Compound & Case & Theory & Remark & Segregation energy from the same defect in bulk NiAl (negative if bound) [eV] \\
\hline
diffusion of the interstitial B along the coincidence interface of NiAl(110) with O-terminated α-quartz SiO2(0001) & matched at 15:8 surface cells, rotated by 30°, SiO2 strained by 2.9% and 0.8% & RPBE & the same calculation in r2SCAN missed its lab check; an idealized interface; some host atoms leave their sites in the lowest form & -3.19 \\
diffusion of the interstitial C along the coincidence interface of NiAl(110) with Si-terminated 3C-SiC(111) & matched at 10:14 surface cells, rotated by 10.9°, SiC strained by 1.4% and -0.6% & RPBE & the same calculation in r2SCAN missed its lab check; an idealized interface & -1.97 \\